{"compound": "a Si vacancy with added H near the interface of Si3N4 on Si(001)", "system": "1.2 Å into the Si from interface 1", "method": "r²SCAN", "remark": "one site in one model; includes a wider rearrangement of the stack; its rebonding leaves an atom further out short of a bond; not checked against measurements", "E_bind (isolated H atom reference, E_F = E_VBM(Si), > 0 if bound) [eV]": 3.70}
{"compound": "wurtzite AlN", "space_group": "P63mc, no. 186", "system": "defect pair of Zr incorporated on the Al sublattice and Ca incorporated on the Al sublattice, most stable configuration of each charge state", "method": "DD-r²SCAN", "remark": "its two charges lie on unlike sites or axes; not checked against measurements", "(+1/0) CTL above the VBM [eV]": 1.17, "shift per unit pressure of the (+1/0) defect level measured from the valence band edge, E_T − E_V [meV/GPa]": 3, "pressure coefficient of E_C − ε(+1/0) [meV/GPa]": 41}
{"compound": "a free-standing (111) film of 5 cation layers cut from polar orthorhombic (Pca21) Hf0.5Zr0.5O2", "system": "polar axis c, Hf and Zr in alternate planes, with 1 × (O²⁻ added on the positive face and O²⁻ taken off on the negative face) per 45 Å² cell", "method": "LDA on r²SCAN+rVV10 geometries", "remark": "not checked against measurements", "vacuum level difference between the polar faces (positive minus negative) [eV]": 0.25}
{"compound": "InN", "space_group": "P63mc, no. 186", "system": "wurtzite, uniaxial tension along [0001], all other stress components relaxed", "method": "r²SCAN", "shortest In–N bond length at peak stress among bonds present in the unstrained crystal [Å]": 2.18, "maximum In–N bond length at peak stress (bonds as defined in the unstrained crystal) [Å]": 2.47}
{"compound": "a-InGaO (In:Ga = 1:1)", "system": "O atom (bonded to 2 In and 1 Ga; 3.17 Å from the defect) at an O vacancy with one H 2.1 Å away (charge -1; as H on metal; the missing O was bonded to 1 In and 2 Ga; the metals nearest to the vacant site are Ga at 1.4 Å, In at 1.7 Å, Ga at 2.5 Å, Ga at 3.4 Å and Ga at 3.4 Å)", "method": "HSE06 on r²SCAN geometries", "remark": "such values missed their lab check; a learned potential made the glass; the structure isn't a minimum in HSE06; metals trap two of the electrons, and in HSE06 such forms are almost never as stable as charge +1", "nuclear quadrupole coupling constant C_Q of ¹⁷O [MHz]": 5.24}
{"compound": "a-In–Ga–Zn–O with cation ratio In:Ga:Zn = 3:2:1", "system": "In atom (bonded to 6 O at 2.10 to 2.29 Å), defect-free, melt-quenched sample 3", "method": "HSE06 on r²SCAN geometries", "remark": "such values missed their lab check, which had only other elements; a learned potential made the glass", "C_Q(¹¹⁵In) [MHz]": -178}
{"compound": "bilayer of PtSSe (S-Pt-Se from the bottom) in AbC BaC stacking", "system": "bottom-up stacking notation, uppercase anions", "method": "optB86b-vdW", "remark": "not checked against measurements", "E_VBM − E_vac (top side) [eV]": -5.060, "conduction-band minimum (CBM) measured from the upper-surface vacuum level [eV]": -4.328}
{"compound": "ferroelectric Pca2_1 ZrO2(001) film sandwiched between Zr-terminated ZrB2(0001) electrodes under short-circuit conditions", "system": "film thickness 8 cation planes, AlB2-type ZrB2 electrodes strained to the film, sharp interfaces, single domain, cubic fluorite reference for P, plane index increasing in the direction of P", "method": "r²SCAN+rVV10", "remark": "not checked against measurements; the film became distorted at an interface", "mean QTAIM charge of the cations in cation plane 1 [e]": 2.23, "mean QTAIM charge of the cations in cation plane 2 [e]": 2.68, "mean QTAIM charge of the cations in cation plane 3 [e]": 2.68, "mean QTAIM charge of the cations in cation plane 4 [e]": 2.68, "mean QTAIM charge of the cations in cation plane 5 [e]": 2.68, "mean QTAIM charge of the cations in cation plane 6 [e]": 2.63}
{"compound": "bare m-HfO2(-111) surface", "system": "one impact of a neutral 25 eV O atom, θ = 0° from the surface normal, impact parameter b = 0.80 Å (O, depth 1.2 Å) and 1.59 Å (Hf, depth 1.2 Å), T_slab = 0 K, depth = 0 at the topmost host atom, negative above", "method": "r²SCAN molecular dynamics", "remark": "one trajectory, not a mean", "instantaneous separation r between the projectile and its nearest neighbour at 0.5 fs [Å]": 3.44, "instantaneous separation r between the projectile and its nearest neighbour at 4.1 fs [Å]": 3.00, "instantaneous separation r between the projectile and its nearest neighbour at 7.7 fs [Å]": 2.59, "instantaneous separation r between the projectile and its nearest neighbour at 11.3 fs [Å]": 2.01, "instantaneous separation r between the projectile and its nearest neighbour at 15 fs [Å]": 1.47, "instantaneous separation r between the projectile and its nearest neighbour at 18.7 fs [Å]": 1.07}
{"compound": "perovskite cell of 8 BaTiO3 units with co-substitution of 6 Ba by La and 6 Ti by Al", "system": "one quasi-random cell, stress-free, space group Ama2", "method": "r²SCAN+rVV10", "remark": "not checked against measurements", "average length of the bonds to titanium [Å]": 1.938, "minimum Ti bond distance d_min [Å]": 1.931, "effective coordination number of Ti": 6, "largest deviation of Ti from its ideal lattice site [Å]": 0.01, "largest deviation of O from its ideal lattice site [Å]": 0.24}
{"compound": "bare monoclinic WO3(001)", "system": "reaction TiCl4 → TiCl3* + Cl* (dissociative adsorption), 1.08 nm² cell", "method": "r²SCAN+rVV10", "zero-point energy correction to the activation energy from the adsorbed state [eV]": -0.01, "ZPE(TS) − ZPE(separated reactants) [eV]": 0.02, "zero-point vibrational contribution to ΔE_ads in the pre-reaction state [eV]": 0.03, "zero-point correction to ΔE_rxn, from the separated reactants to the product [eV]": 0.03}
{"compound": "bare Cu(111)", "system": "ordered monolayer of the carboxylic acid C8H8O2 (R-COOH → RCOO* + ½ H2, R = benzyl), 4.55 molecules per nm², 2 per cell", "method": "rev-vdW-DF2", "remark": "this kind of calculation missed its lab check", "monolayer height, measured from the uncoated surface's highest atom to the molecules' highest atom with H omitted [Å]": 7.4}
{"compound": "initially bare Ag(111), after adsorbing 13.9 O per nm²", "system": "reaction 1/2 O2(g) → O(surface), 0.86 nm² cell", "method": "r²SCAN+rVV10", "remark": "this method missed its lab check; a rebuilt layer, which a real surface needn't reach", "mean reaction energy between zero coverage and this coverage [eV]": -0.55, "ΔE_r averaged over the coverage interval starting at 10.4 nm⁻² and ending at this coverage [eV]": -0.52}
{"compound": "InSb (F-43m) with Ge on 6.25% of the In sites (9.0×10²⁰ cm⁻³)", "system": "periodic array of neutral dopants, at the undoped r2SCAN+rVV10 lattice, no spin-orbit coupling", "method": "r²SCAN", "remark": "the same calculation in HSE06 missed its lab check; the doped cell's gap is inverted", "computed doping-induced band gap change between the host-like band edges [eV]": -0.263}
{"compound": "dimer-reconstructed Si(100)-(2×1) surface with each dimer atom capped by one Cl", "system": "etch step (*Si)2(*SiCl)SiCl + Br(g) → Si-Br-Si, with the radical bridging the two atoms whose bond has parted (Br• breaking the Si-Si dimer bond), simulation cell with a 1.18 nm² cross-section parallel to the surface", "method": "HSE06-D3(BJ)//r²SCAN+rVV10", "remark": "this method missed its lab check on barriers; a barrierless path may exist; its electronic state is in doubt; other bonds change too; semilocal DFT tends to lower or remove radicals' barriers; the path was followed in a higher electronic state; the saddle covers only part of the step", "reverse barrier [eV]": 0.97}
{"compound": "gas-phase Ir(hfac)(CO)2 + CH3OH ⟶ Ir(CH3O)(CO)2 + Hhfac", "system": "Hhfac: hexafluoroacetylacetone (enol), hfac: hexafluoroacetylacetonate", "method": "collision-limit rate theory on ωB97M-V//ωB97X-D3(BJ)", "remark": "this method missed its lab check on rates; no saddle was found, and the real rate may be far lower", "log10 of an upper limit on the reaction probability per collision at 100 °C in the high-pressure limit": -19.5, "log10 of an upper limit on the reaction probability per collision at 200 °C in the high-pressure limit": -15.0, "log10 of an upper limit on the reaction probability per collision at 300 °C in the high-pressure limit": -12.0, "log10 of an upper limit on the reaction probability per collision at 400 °C in the high-pressure limit": -10.0}
{"compound": "reaction cyclo[CCCHCHCH]* → CHCHCCCH* on Co/Si-terminated CoSi2(110)", "method": "harmonic transition-state theory on optB88-vdW//rev-vdW-DF2", "remark": "the same calculation in rev-vdW-DF2 missed its lab check on barriers; the surface itself rearranges; the barrier may be far too high, as the path may not begin at the reactant's lowest pose", "log10 k_f(200 °C) in s⁻¹": -7.4, "log10 k_f(300 °C) in s⁻¹": -3.7, "log10 k_f(400 °C) in s⁻¹": -1.1, "log₁₀ of the backward rate constant k_b (s⁻¹) at 300 °C": 0.7}
{"compound": "gas-phase protolysis MoO2(acac)2 + N2H4 → MoO2(NH2NH)(acac) + Hacac", "system": "Hacac: acetylacetone (enol), acac: acetylacetonate", "method": "ωB97X-D3(BJ)", "length of the first reactant's molybdenum–oxygen bond undergoing reaction [Å]": 2.00, "MBO of the reacting Mo–O bond in reactant 1": 0.95, "q_Hirshfeld(Mo) in the first reactant [e]": 0.93, "d(H–N) of the reacting bond in the second reactant [Å]": 1.02, "Mayer bond index for the H-N bond that reacts in the second reactant": 0.99}
{"compound": "reaction Pt(CH3)2(cod)(g) + 5/2 chd(g) → Pt(s) + 7/2 C6H6(g) + C2H4(g) + C2H2(g) + 11/2 H2(g)", "system": "chd: 1,3-cyclohexadiene, cod: 1,5-cyclooctadiene", "method": "optB88-vdW//rev-vdW-DF2", "remark": "this method missed its lab check, putting depositions too far uphill", "ZPE-uncorrected reaction energy (electronic energies only) [eV]": 2.59, "Gibbs free energy of reaction at 200 °C and 1 bar partial pressure of each gas [eV]": -3.40, "Gibbs free energy of reaction at 300 °C and 1 bar partial pressure of each gas [eV]": -4.39, "Gibbs free energy of reaction at 400 °C and 1 bar partial pressure of each gas [eV]": -5.39}
{"compound": "oxygen diffusion along the (10-11)[1-210] symmetric tilt grain boundary in hexagonal close-packed titanium", "method": "GGA-PBEsol", "remark": "the same calculation in r2SCAN missed its lab check", "segregation energy referenced to the solute's lowest-energy site in bulk Ti (negative values favor segregation) [eV]": -0.05}
{"compound": "a-InGaO (In:Ga = 1:2)", "system": "O atom (bonded to 3 Ga at 1.87 to 1.90 Å), defect-free, melt-quenched sample 6", "method": "HSE06 on r²SCAN geometries", "remark": "such values missed their lab check; a learned potential made the glass", "nuclear quadrupole coupling constant C_Q of ¹⁷O [MHz]": 7.08}
{"compound": "adsorbate-free Ge(100) with buckled Ge-Ge dimers in a p(2×2) arrangement", "system": "P atom (in Cl2P; bonded to 2 Cl, and to Ge of the surface) of reacted PCl3 (split into Cl2P (on Ge) and Cl (on Ge)), surface coverage 0.78 nm⁻²", "method": "PBEsol ΔSCF on r²SCAN+rVV10 geometries", "remark": "its lab check passed, but had no case like this; other products may be lower; less sure, as electrons probably drifted into a level that the hole pulls down", "E_B(P 2p3/2) (adsorbate-free surface E_vac = 0, calibrated to one experimental line) [eV]": 135.98}
{"compound": "the aqueous cleavage of the Sc-O bond of Sc(OH)F(H2O)-OSc(OH)2(H2O) (a cluster model of Sc2O3) by HCl", "system": "3 further explicit waters, etchant at 1 mol/L, its parts already together, a path on which the metal first binds the new group", "method": "PBE0-D3(BJ)/SMD//B3LYP-D4", "remark": "this method missed its lab check; the change with temperature is unreliable; the metal has fewer neighbors than in many solids, so may react far more easily than its film; the metal may hold too few waters; ωB97M-V's barriers on metals are below measured ones; forms with a further bridge, which can be much lower, were left out", "decadic logarithm of the Eyring–Polanyi rate per bond in s⁻¹ at 80 °C with the pre-formed etchant complex at 1 mol dm⁻³": 5.9}
{"compound": "bilayer of BiTeBr (Te-Bi-Br from the bottom) on BiTeBr (Br-Bi-Te from the bottom) midway between AcB CaB and AcB AbC stacking", "system": "bottom-up stacking notation, uppercase anions", "method": "optB86b-vdW", "remark": "not checked against measurements; sensitive to the choice of valence shells", "energy relative to AcB CaB stacking [meV per unit cell]": 26.64, "interlayer distance between facing atomic planes [Å]": 3.283}
{"compound": "4H-SiC", "space_group": "P63mc", "system": "F on C's site next to Sc on Si's site, 4H polytype, charge +2, on the C site with 4 Si at 1.88 to 1.90 Å and the Si site with 4 C at 1.88 to 1.89 Å", "method": "r²SCAN", "average net Bader charge of 2 carbon atoms at a distance of 3.7 Å from the defect centre [e]": -2.73}
{"compound": "Si(OH)3(OSi(OSiH3)3) → Si(OH)3(OP(O)(OH)2) step in water (H3PO4 consumed, Si(OH)(OSiH3)3 produced)", "system": "non-ionized species at 1 mol·L⁻¹ in pure water, solvent not modeled explicitly", "method": "LC-ωPBE-D3(BJ)/SMD//B3LYP-D4", "remark": "checked against only a few measurements", "Gibbs free energy of reaction at 25 °C [kJ mol⁻¹]": 13.4}
{"compound": "amorphous Si3N4 substrate covered with NH2 at 4.3 per nm² and NH at 4.3 per nm²", "system": "etch step (*N)2SiF2 + HF(g) + HF(g) → (*N)SiF3 + *NH + HF(g) (HF breaking the Si-N back bond, with a second HF as the proton's relay; once the site has reacted with 1 HF), Si center, neighbors before reaction F (1.59 Å), F (1.61 Å), N (1.73 Å) and N (1.75 Å), scission of the 1.73 Å bond, 1.16 nm² cell", "method": "transition-state theory on r²SCAN+rVV10", "remark": "this method missed its lab check on barriers; a higher saddle may lie on the way; a proton is already shared or passed in the adsorbed state; its edge-sharing tetrahedra may be unusually reactive; one patch of a glass that a learned potential made; one site of one small amorphous model; the surface is metastable, as it has a lower form", "log base 10 of the per-second reaction rate constant of the adsorbed species at 25 °C": -13.0, "log base 10 of the per-second reaction rate constant of the adsorbed species at 250 °C": -2.0, "log base 10 of the per-second reaction rate constant of the adsorbed species at 600 °C": 3.8}
{"compound": "Al3Sc", "space_group": "Pm-3m, no. 221", "system": "L1₂, equal biaxial tensile strain within (110), zero stress normal to the plane", "method": "r²SCAN", "remark": "past the first instability in r2SCAN", "strain energy E_s at biaxial strain ε = 14% [meV atom⁻¹]": 317.3, "strain energy E_s at biaxial strain ε = 16% [meV atom⁻¹]": 390.1, "strain energy E_s at biaxial strain ε = 18% [meV atom⁻¹]": 465.4, "strain energy E_s at biaxial strain ε = 20% [meV atom⁻¹]": 541.9, "strain energy E_s at biaxial strain ε = 22% [meV atom⁻¹]": 618.8, "strain energy E_s at biaxial strain ε = 24% [meV atom⁻¹]": 695.6}
{"compound": "wurtzite GaN", "space_group": "P63mc, no. 186", "system": "Os incorporated on the Ga sublattice, charge +3, spin 1, about C3v symmetry, nucleus: Ga with 4 N at 1.94 to 1.96 Å, 4.55 Å from the atom with the most spin, mean of 3 alike", "method": "HSE", "remark": "the isotropic part lacks core polarization", "⁶⁹Ga isotropic hyperfine coupling [MHz]": -1.46, "Ga-69 dipolar hyperfine constant A_dip (A∥ = A_iso + 2A_dip) [MHz]": -0.16}
{"compound": "ordered In0.5Al0.5P", "space_group": "P-4m2, no. 115", "system": "Sb incorporated on the In sublattice", "method": "G0W0 from r²SCAN + r²SCAN relaxation energies", "remark": "not converged with the cell's size; not checked against measurements", "(+2/+1) CTL above the VBM [eV]": 1.01, "(+1/0) CTL above the VBM [eV]": 1.45}
{"compound": "ordered Mg0.5Zn0.5O", "space_group": "Pmc21, no. 26", "system": "Rh incorporated on the Mg sublattice, atomically ordered alloy", "method": "HSE", "zero-phonon energy for electron capture at a centre of charge +1 [eV]": 2.08, "Franck-Condon shift d_FC for capture of an electron by a center of charge +1 [eV]": 1.40, "mean phonon energy E_ph for capture of an electron by the +1 charge state [meV]": 62, "lower-bound estimate of the Huang–Rhys parameter S for electron trapping in charge state +1": 22.7, "classical NMP barrier (e⁻ capture, initial charge state +1) [eV]": 0.08}
{"compound": "reaction SiH2I2* → SiHI2* + H* on Ru/Si-terminated CsCl-type RuSi(110) with 2.1 trimethylenemethane (tmm) per nm² preadsorbed", "system": "0.97 nm² cell, tmm: trimethylenemethane", "method": "r²SCAN+rVV10//rev-vdW-DF2", "remark": "the same calculation in rev-vdW-DF2 missed its lab check on clean surfaces' barriers; the surface itself rearranges; the layer rearranges into a higher form than its reference, and a lower one may exist; the barrier may be too low, as DFT didn't follow the whole path; the clean surface's value is doubtful", "ΔE_a,app (covered − clean), with gas-phase reference states [eV]": 0.47}